DFT results

bare W(110) slab, MoOF4 adsorbed on a full inhibitor layer of bis(dimethylamino)dimethylsilane (bound by SiMe2(NMe2)2 → SiC4H12N* + C2H6N*; 1.3 per nm²), supercell area 1.48 nm², p_gas = 10 Pa / transition-state theory on optB88-vdW//r2SCAN+rVV10 (remark: not checked against measurements; with estimated vibrations) / log10(θ) at adsorption-desorption equilibrium for the intact molecule, 400 °C, reactions ignored -3.8